DFT results

AlGa$_{3}$In$_{2}$P$_{6}$ (P3m1) / r2SCANh / calculated minimum vertical band gap: 1.857 eV
AlGa$_{2}$ScO$_{6}$ (R3), biaxially strained by -1.5% in the (0001) plane / DFT-LDA / calculated energy gap: 4.45 eV